Computed values

According to r2SCAN + T-matrix and Boltzmann transport, antimony incorporated on the carbon sublattice (Sb_C) in 4H-silicon carbide (4H, hex. C site, net charge +1, 1E+20 defects/cc, excl. free-carrier scattering) (remark: this method missed its lab check on dopants that give free carriers; the defect's scattering is probably a little low) has a mean phonon-defect scattering rate (2 THz) of 1.9 ns⁻¹, a mean phonon-defect scattering rate (3 THz) of 24 ns⁻¹, a mean phonon-defect scattering rate (4 THz) of 580 ns⁻¹, a mean phonon-defect scattering rate (6 THz) of 83 ns⁻¹, a mean phonon-defect scattering rate (8 THz) of 110 ns⁻¹ and a mean phonon-defect scattering rate (12 THz) of 110 ns⁻¹. At the HSE06 (partly with r2SCAN force constants) + T-matrix and Boltzmann transport level, erbium incorporated on the gallium sublattice (Er_Ga) in β-gallium oxide (space group No. 12) (octahedral Ga site, neutral charge state, defect concentration 1 × 10²⁰ cm⁻³) (remark: the same calculation in r2SCAN missed its lab check; the longest shear waves are probably too slow) shows a mean phonon-defect scattering rate (1 THz) of 0.49 ns⁻¹.